Computed values

Q: What does r2SCAN+SOC give for the (010) surface of YIr2B2 in Fddd (9.2 Å film) (remark: doubtful: it includes the strain energy of another functional's geometry)?
A: The specific surface energy is 1.98 J/m2.